Simulation summary

## VLuN2 (space group No. 194)
HISS results
remark: without LO-TO splitting
maximum zone-center phonon frequency (no LO-TO splitting): 763 cm⁻¹

## PbGe (space group No. 8)
DFT-LDA results
density of states within about 0.2 eV of the Fermi energy: 0.319 states/eV per atom

## AlIn3N2Sb2 (space group No. 25)
HSE06 hybrid DFT results
calculated energy gap: 0.00 eV

## defect stannite Ga2ZnS4
SCAN+rVV10 results
remark: doubtful: it includes the strain energy of another functional's geometry
formation energy per atom: -0.88 eV per atom

## Ir2VTaO8 (space group No. 71), under biaxial strain of +1% in the (001) plane, other dimensions fixed
r2SCAN meta-GGA results
remark: without LO-TO splitting
maximum zone-center phonon frequency (no LO-TO splitting): 805 cm⁻¹

## BeCd4Se3Te2 (space group Imm2), at 2 GPa
HSE06 hybrid DFT results
calculated energy gap: 1.46 eV

## Ag2ZnF4 (space group I-4)
HSE06 hybrid DFT results
formation energy per atom: -1.61 eV per atom

## Hg2Cd2MgTe5 (space group No. 160), +1% (0001) biaxial strain
B3LYP results
remark: doubtful: the k-mesh, or the interpolation on it, may be too coarse
calculated minimum direct energy gap: 0.939 eV

## Cu2SiS3 (space group Cmc21)
SCAN results
remark: doubtful: it includes the strain energy of another functional's geometry
formation energy per atom: -0.56 eV per atom

## RhHfP (space group No. 216)
SevenNet-l3i5+D3(BJ) (machine-learned potential) results
lowest zone-centre optic mode frequency (negative when imaginary): 195.5 cm⁻¹

## double perovskite HoBa2SbO6, -3% (001) biaxial strain
r2SCAN meta-GGA results
remark: not the ground state
volume per atom: 14.4 Å^3/atom

## Zn2CdMgSe4 (space group No. 111)
HISS results
calculated energy gap: 2.78 eV